CH3-terminated amorphous SiO2 (4.1 Si-CH3 nm⁻²), surface Si atom (bonded to 3 O, and to O of the adsorbate; 2.1 Å below the adsorbate-free surface's top heavy atom) beside reacted CO2 (turned into C2H3O2 (with CH3 from the slab, on Si)), adsorbed at a surface density of 0.69 × 10¹⁴ per cm² | HSE06 ΔSCF on r2SCAN+rVV10 geometries (remark: its lab check passed, but had no case like this; one small patch, and a learned potential made the glass; other products may be lower) | Si 2p3/2 XPS binding energy referred to the vacuum level of the surface before adsorption and calibrated to a single measured peak 107.94 eV | EB(Si 2p3/2) − EB(substrate Si 2p3/2) -0.16 eV
bare Si(100), with buckled dimers (p(2×2)), surface Si atom (bonded to 3 Si, and to N of the adsorbate; 0.2 Å below the adsorbate-free surface's top heavy atom) beside reacted SiH3(NMe2) (split into SiH3 (on Si) and C2H6N (on Si)), coverage 0.85 per nm² | PBEsol ΔSCF on r2SCAN+rVV10 geometries (remark: its lab check passed, but had no case like this; other products may be lower) | Si 2p3/2 XPS binding energy referred to the vacuum level of the surface before adsorption and calibrated to a single measured peak 104.90 eV | EB(Si 2p3/2) − EB(substrate Si 2p3/2) 0.56 eV